* W2Se3Te (space group No. 156), -0.5% biaxial strain parallel to (0001): optB88-vdW theoretical band gap 0.90 eV
* GaAlN2 (space group No. 156), +0.5% biaxial strain parallel to (0001): revTPSS theoretical band gap 2.62 eV